formula; space group; method; density of states at the Fermi level [per eV per atom]
La2Ir5Cu5; No. 47; DFT-r2SCAN; 0.56
ScTi2Cu4; No. 139; DFT-r2SCAN; 0.53
Y6Bi3SbSe2; No. 12; r2SCAN+rVV10; 0.31
Ba3SrGa3; No. 194; DFT-r2SCAN; 0.55